Q: What does r2SCAN on r2SCAN+rVV10 geometries give for a free-standing (111) film of 3 cation layers cut from polar orthorhombic (Pca21) ZrO2 (polar axis c, bare) (remark: not checked against measurements)?
A: The energy of the crystal that it was cut from relative to the bulk monoclinic (P21/c) phase is 50.0 meV per cation and the vacuum level at the polarization's positive face minus that at its negative face is -0.78 eV.

Task: estimate the HSE06 on r2SCAN+rVV10 geometries result for a free-standing (110) slab of tetragonal (P42/nmc) HfO2 with 6 cation layers (indexed on a 3.6 × 3.6 × 5.2 Å cell, with 1 HF taken up on each face per 26 Å² cell) (remark: not checked against measurements).
Answer: energy of the crystal that it was cut from relative to the bulk monoclinic (P21/c) phase 154.7 meV per cation

Task: estimate the r2SCAN+rVV10 result for a slab model of the orthorhombic Pca21 Hf0.5Zr0.5O2 (101) surface (free-standing, 3 cation layers) (polar axis c, Hf and Zr in alternate planes, bare, faces named by its polarization as cut) (remark: not checked against measurements).
Answer: energy of the crystal that it was cut from relative to the bulk monoclinic (P21/c) phase 38.7 meV per cation